We ran OFR2 on tetragonal Mo$_2$RuNi (P4/mmm, tetragonal) and found that its density of electronic states g(E) within roughly 0.2 eV on either side of the Fermi level is 0.627 states/eV per atom and its Fermi velocity averaged over the Fermi surface is 5.132 10⁵ m/s. We ran HSE06 on cubic Hf$_4$CF$_3$ (Pm$\bar{3}$m, cubic) (in the Hf$_4$CN$_3$ lattice) and found that its density of electronic states g(E) within roughly 0.2 eV on either side of the Fermi level is 0.270 states/eV per atom. When tetragonal ZrCoNiSi$_2$ (I$\bar{4}$m2, tetragonal) ([001] axis strained uniaxially by -1%) is calculated with r2SCAN, the density of electronic states g(E) within roughly 0.2 eV on either side of the Fermi level is 0.377 states/eV per atom, the spin polarisation in the vicinity of the Fermi level is 8.37 %, the largest atomic spin magnetic moment is 0.998 Bohr magnetons, the elastic strain energy is 0.910 meV atom⁻¹ and the longitudinal stress in uniaxial tension (+) or compression (−) is -2.283 GPa. When La2Ni4ZnGe3 (P-4m2) is calculated with HSE06, the density of electronic states g(E) within roughly 0.2 eV on either side of the Fermi level is 0.459 states/eV per atom. When CrB-type NiB is calculated with r2SCAN, the density of electronic states g(E) within roughly 0.2 eV on either side of the Fermi level is 0.269 states/eV per atom and the Fermi velocity averaged over the Fermi surface is 4.826 10⁵ m/s. We ran LDA (VWN) on monoclinic RuAl (P2/m, monoclinic) (in the AgAl lattice) and found that its density of electronic states g(E) within roughly 0.2 eV on either side of the Fermi level is 0.996 states/eV per atom. We ran PBEsol on WMoIrPt (Pmmm) and found that its density of electronic states g(E) within roughly 0.2 eV on either side of the Fermi level is 0.605 states/eV per atom, its Fermi velocity averaged over the Fermi surface is 4.848 10⁵ m/s, its Hill-averaged shear modulus G$_H$ is 193.8 GPa, its Hill-averaged Young's modulus is 487.5 GPa, its Poisson's ratio (Voigt–Reuss–Hill average) is 0.258 and its polycrystalline longitudinal elastic wave velocity v$_l$ is 5.630 km/s. We ran PBEsol on hexagonal W$_2$GeC (P6$_3$/mmc, hexagonal) and found that its density of electronic states g(E) within roughly 0.2 eV on either side of the Fermi level is 0.500 states/eV per atom, its Hill-averaged shear modulus G$_H$ is 85.27 GPa, its Hill-averaged Young's modulus is 229.9 GPa, its elastic stiffness coefficient c$_{11}$ is 336.8 GPa, its elastic stiffness coefficient c$_{12}$ is 178.2 GPa and its elastic stiffness coefficient c$_{13}$ is 223.8 GPa. We ran PBEsol+SOC on YVOSe2 (C2/m) and found that its density of electronic states g(E) within roughly 0.2 eV on either side of the Fermi level is 0.759 states/eV per atom, its largest atomic spin magnetic moment is 1.886 Bohr magnetons and its maximum absolute local orbital moment is 0.051 Bohr magnetons. When orthorhombic MgYAl$_4$ (Immm, orthorhombic) is calculated with PBEsol, the density of electronic states g(E) within roughly 0.2 eV on either side of the Fermi level is 0.368 states/eV per atom, the Hill-averaged shear modulus G$_H$ is 50.46 GPa, the Hill-averaged Young's modulus is 121.5 GPa, the intraband plasma frequency ω$_p$ (isotropic average) is 4.773 eV, the orientationally averaged ρλ figure of merit is 15.63 10⁻¹⁶ Ω m² and the Poisson's ratio (Voigt–Reuss–Hill average) is 0.204. When hexagonal Zr$_2$InN (P6$_3$/mmc, hexagonal) ([0001] axis strained by +1.5%, remaining dimensions unchanged) is calculated with WC, the density of electronic states g(E) within roughly 0.2 eV on either side of the Fermi level is 0.410 states/eV per atom. We ran optB88-vdW on tetragonal Ba$_2$SrCaSb$_2$ (P$\bar{4}$m2, tetragonal) (remark: doubtful: the average over energy may be far from the value at the Fermi level itself, and can even change the other way) and found that its density of electronic states g(E) within roughly 0.2 eV on either side of the Fermi level is 1.669 states/eV per atom. When cubic CrRh$_3$ (Pm$\bar{3}$m, cubic) is calculated with PBEsol, the density of electronic states g(E) within roughly 0.2 eV on either side of the Fermi level is 0.906 states/eV per atom, the Fermi velocity averaged over the Fermi surface is 4.848 10⁵ m/s, the spin polarisation in the vicinity of the Fermi level is 39.22 % and the largest atomic spin magnetic moment is 1.677 Bohr magnetons. When Zr2Fe2Al (Immm) is calculated with HSE06, the density of electronic states g(E) within roughly 0.2 eV on either side of the Fermi level is 0.446 states/eV per atom, the Hill-averaged shear modulus G$_H$ is 54.99 GPa, the Hill-averaged Young's modulus is 147.8 GPa, the Poisson's ratio (Voigt–Reuss–Hill average) is 0.344, the polycrystalline longitudinal elastic wave velocity v$_l$ is 5.879 km/s and the transverse acoustic velocity v$_T$ in polycrystalline form is 2.869 km/s. When trigonal NiNbTe (P3m1, trigonal) is calculated with HSE06, the density of electronic states g(E) within roughly 0.2 eV on either side of the Fermi level is 0.637 states/eV per atom and the Fermi velocity averaged over the Fermi surface is 3.778 10⁵ m/s. We ran HSE12s+SOC on VB2 (R-3m) and found that its density of electronic states g(E) within roughly 0.2 eV on either side of the Fermi level is 0.123 states/eV per atom. We ran AM05 on rhombohedral Si$_2$GeSn (R3m, rhombohedral) (+2.4% (0001) biaxial strain) and found that its density of electronic states g(E) within roughly 0.2 eV on either side of the Fermi level is 0.035 states/eV per atom. When tetragonal Pd$_5$AgSi (P4/mmm, tetragonal) is calculated with r2SCAN, the density of electronic states g(E) within roughly 0.2 eV on either side of the Fermi level is 0.367 states/eV per atom. We ran r2SCAN on rhombohedral Ti$_2$CSn (R$\bar{3}$m, rhombohedral) and found that its density of electronic states g(E) within roughly 0.2 eV on either side of the Fermi level is 0.566 states/eV per atom, its Fermi velocity averaged over the Fermi surface is 4.163 10⁵ m/s, its intraband plasma frequency ω$_p$ (isotropic average) is 4.600 eV, its ab-plane unscreened plasma frequency is 5.081 eV, its Drude plasma energy ħω_p along the c axis is 3.439 eV and its orientationally averaged ρλ figure of merit is 11.86 10⁻¹⁶ Ω m². We ran LDA (VWN) on cubic Mn$_3$Rh (Pm$\bar{3}$m, cubic) (+2.25% biaxial (001) strain at constant perpendicular cell length) and found that its density of electronic states g(E) within roughly 0.2 eV on either side of the Fermi level is 1.552 states/eV per atom, its Fermi velocity averaged over the Fermi surface is 2.975 10⁵ m/s and its largest atomic spin magnetic moment is 0.000 Bohr magnetons. Experiment gives unstrained Mn3Rh (cubic, Pm-3m) an ordered moment of 3.5 μB (for Mn, 4.2 K). When orthorhombic NbW$_2$MoC$_4$ (Cmm2, orthorhombic) is calculated with HSE12s+SOC, the density of electronic states g(E) within roughly 0.2 eV on either side of the Fermi level is 0.308 states/eV per atom. When tetragonal ZnNi$_4$AlP (P4/mmm, tetragonal) is calculated with r2SCAN, the density of electronic states g(E) within roughly 0.2 eV on either side of the Fermi level is 0.642 states/eV per atom. We ran r2SCAN on Mo3Co3Al2 (R32) (at 8 GPa) and found that its density of electronic states g(E) within roughly 0.2 eV on either side of the Fermi level is 0.817 states/eV per atom. When rhombohedral La$_4$Sc (R$\bar{3}$m, rhombohedral) (pressure: 2 GPa) is calculated with HSE06, the density of electronic states g(E) within roughly 0.2 eV on either side of the Fermi level is 1.115 states/eV per atom. When rhombohedral La$_2$CoSi (R3m, rhombohedral) is calculated with HSE06, the density of electronic states g(E) within roughly 0.2 eV on either side of the Fermi level is 0.486 states/eV per atom and the Fermi velocity averaged over the Fermi surface is 3.435 10⁵ m/s. We ran LDA on tetragonal Sc$_2$TiZnC (P4/mmm, tetragonal) and found that its density of electronic states g(E) within roughly 0.2 eV on either side of the Fermi level is 0.843 states/eV per atom. When Ag2Zn (I4/mmm) (+2.4% biaxial strain in the (100) plane, other dimensions held) is calculated with WC, the density of electronic states g(E) within roughly 0.2 eV on either side of the Fermi level is 0.289 states/eV per atom and the Fermi velocity averaged over the Fermi surface is 11.43 10⁵ m/s. We ran rev-vdW-DF2 on hexagonal HfZrCSe (P6$_3$mc, hexagonal) and found that its density of electronic states g(E) within roughly 0.2 eV on either side of the Fermi level is 0.189 states/eV per atom. When tetragonal Zn$_5$AuCu$_2$ (I4/mmm, tetragonal) (in the Pd$_5$AuCu$_2$ lattice) is calculated with rMS-RPBEl, the density of electronic states g(E) within roughly 0.2 eV on either side of the Fermi level is 0.247 states/eV per atom. When PdAuNiSn2 (P3m1) (-0.5% biaxial strain in the (10-10) plane) is calculated with r2SCAN, the density of electronic states g(E) within roughly 0.2 eV on either side of the Fermi level is 0.376 states/eV per atom, the elastic strain energy is 0.262 meV atom⁻¹ and the average of the two in-plane principal stresses (tension taken as positive) is -0.381 GPa. We ran WC on cubic Cu$_2$As (Fm$\bar{3}$m, cubic) (in the Rh$_2$As lattice) and found that its density of electronic states g(E) within roughly 0.2 eV on either side of the Fermi level is 0.399 states/eV per atom and its Fermi velocity averaged over the Fermi surface is 7.849 10⁵ m/s. We ran HISS on CaAgCuSi2 (I-4m2) (at 3 GPa) and found that its density of electronic states g(E) within roughly 0.2 eV on either side of the Fermi level is 0.234 states/eV per atom.